[HSE06 on r2SCAN geometries] InGaZnO4 in the amorphous phase, O atom (bonded to 2 In and 2 Zn; 3.15 Å from the defect) at an O vacancy holding two H (charge +2; as one H on metal and a hydroxyl; the missing O was bonded to 1 In, 1 Ga and 1 Zn; nearest metals Zn at 1.9 Å, Ga at 2.0 Å, In at 2.5 Å, Ga at 2.7 Å and Ga at 3.1 Å) (remark: such values missed their lab check; a learned potential made the glass): quadrupole coupling C_Q of ¹⁷O = 1.80 MHz